Calculated properties

Q: What does r²SCAN give for Nb2MoCr in Imma?
A: The mean Bader charge on niobium atoms is 0.43 e, the mean Bader charge on molybdenum atoms is -0.54 e and the mean Bader charge on chromium atoms is -0.31 e.

Q: What does r²SCAN give for TiNiIrAl in F4̄3m, no. 216?
A: The mean Bader charge on titanium atoms is 1.51 e, the mean Bader charge on nickel atoms is -0.63 e, the mean Bader charge on iridium atoms is -2.85 e and the mean Bader charge on aluminum atoms is 1.96 e.